Simulation summary

Task: estimate the PET-MAD (a learned potential) result for the second structural variant of the Σ5(310) iridium grain boundary.
Answer: grain boundary excess energy 1.76 J/m2 and GB expansion eGB 0.305 Å

Task: estimate the r²SCAN (our DFT code, on a learned potential's structure) result for a Σ5(210) grain boundary in Cu with S in hole 1.
Answer: GB resistance-area product (RA) 0.8525 fΩ m²

Q: What does r²SCAN (VASP) give for oxygen on a monolayer of Al on Re(0001) at +0.8% strain?
A: The O adsorption energy at 1/4 ML coverage is -4.71 eV, the incremental adsorption energy of O from 1/4 to 1/2 ML coverage is -4.46 eV, the adsorption energy of oxygen on increasing the coverage from 1/2 to 1 ML is -5.17 eV, the work-function change Δφ at 1/4 monolayer is 0.46 eV and the perpendicular O vibrational frequency at 1/4 ML is 491 1/cm.

Task: estimate the PET-MAD (a learned potential, unrelaxed) result for the gallium dopant replacing silicon at site 4 of atomic plane 3 (coordinated by 4 Si) at the interface between silicon and amorphous Co₀.₅₀Si₀.₅₀, sample 3.
Answer: segregation energy relative to the bulk -0.0181 eV